Computed values

compound & symmetry & system & functional & remark & result \\
\hline
Fe2Si & P-3m1, no. 164 & point defect Be_Si, 1/12 substitution & r2SCAN & doubtful & density of states N(E) averaged over approximately EF ± 0.4 eV 0.562 states/eV per atom; spin polarisation of the electronic states near the Fermi level 3.07 %; total spin moment per cell 28.38 Bohr magnetons; maximum local spin moment 2.743 Bohr magnetons \\
W2B & I4/mcm & - & LDA & - & density of states N(E) averaged over approximately EF ± 0.4 eV 0.559 states/eV per atom \\